First-principles data

Q: What does LDA on r2SCAN+rVV10 geometries give for a free-standing HfO2 slab (parent phase: polar orthorhombic Pca21, orientation: (011), cation layers: 8) (polar axis [001], HF-covered surfaces (3 HF/37 Å² each)) (remark: not checked against measurements; includes the effect of the field from its faces' net charge; the bare film is only metastable)?
A: The [E(slab + n HF) − E(bare slab) − n E(HF)]/n is -2.234 eV.

Task: estimate the PBEsol on r2SCAN+rVV10 geometries result for a free-standing ZrO2 slab (parent phase: polar orthorhombic Pca21, orientation: (010), cation layers: 2) (polar axis [001], H2O-covered surfaces (2 H2O/27 Å² each)) (remark: the same calculation in r2SCAN+rVV10 missed its lab check; the bare film is only metastable).
Answer: [E(slab + n H2O) − E(bare slab) − n E(H2O)]/n -1.437 eV